Computed values

hexagonal SrPt₃Cu₂ (space group P6/mmm) | r2SCAN meta-GGA | interband ε2 (0.5 eV) 26 | interband ε2 (0.75 eV) 21 | interband ε2 (1 eV) 23 | interband ε2 (1.25 eV) 44 | interband ε2 (1.5 eV) 37 | interband ε2 (2 eV) 25
hexagonal Y₃Mg₃PdCuGa (space group P6̄) | r2SCAN meta-GGA | interband ε2 (3 eV) 8.2 | interband ε2 (5 eV) 6.8
Ag2Zn6Ga3 (space group P-1) | r2SCAN meta-GGA | interband ε2 (3 eV) 12 | interband ε2 (5 eV) 2.5
tetragonal CaHf₂Pt₂ (space group I4/mmm) | r2SCAN meta-GGA | interband ε2 (0.5 eV) 46 | interband ε2 (0.75 eV) 42 | interband ε2 (1 eV) 30 | interband ε2 (1.25 eV) 20 | interband ε2 (1.5 eV) 17 | interband ε2 (2 eV) 10
tetragonal Ni₉InSi₂ (space group P4/mmm) | r2SCAN meta-GGA | interband ε2 (3 eV) 9.1 | interband ε2 (5 eV) 8.3
orthorhombic La₃Pd₅Si (space group Imma) | r2SCAN meta-GGA | interband ε2 (0.5 eV) 61 | interband ε2 (0.75 eV) 48 | interband ε2 (1 eV) 34 | interband ε2 (1.25 eV) 26 | interband ε2 (1.5 eV) 21 | interband ε2 (2 eV) 18
Sr4AlSi3 (space group Pmm2) | r2SCAN meta-GGA | interband ε2 (0.5 eV) 4.8 | interband ε2 (0.75 eV) 7.3 | interband ε2 (1 eV) 11 | interband ε2 (1.25 eV) 9.6 | interband ε2 (1.5 eV) 10 | interband ε2 (2 eV) 10
orthorhombic NdCoAl₄ (space group Pmma) | r2SCAN meta-GGA | interband ε2 (0.5 eV) 21 | interband ε2 (0.75 eV) 21 | interband ε2 (1 eV) 29 | interband ε2 (1.25 eV) 45 | interband ε2 (1.5 eV) 41 | interband ε2 (2 eV) 23
monoclinic Sr₃Ir₂Ge₄ (space group C2/m) | r2SCAN meta-GGA | interband ε2 (3 eV) 9.9 | interband ε2 (5 eV) 5.5
monoclinic Ca₂Ag₂Au₃ (space group C2/m) | r2SCAN meta-GGA | interband ε2 (3 eV) 4.1 | interband ε2 (5 eV) 4.8
tetragonal La₂Cu₃InGe₄ (space group P4̄m2) | r2SCAN meta-GGA | interband ε2 (3 eV) 17 | interband ε2 (5 eV) 9.5
tetragonal Rh₄PtZn₂Ga (space group P4/mmm) | r2SCAN meta-GGA | interband ε2 (0.5 eV) 62 | interband ε2 (0.75 eV) 45 | interband ε2 (1 eV) 49 | interband ε2 (1.25 eV) 38 | interband ε2 (1.5 eV) 34 | interband ε2 (2 eV) 26